{"formula": "NaBiS2", "sg": "R-3m", "case": "+1.6% biaxial strain parallel to (0001)", "xc": "DFT-PBE", "average volume per atom [Å^3/atom]": 25}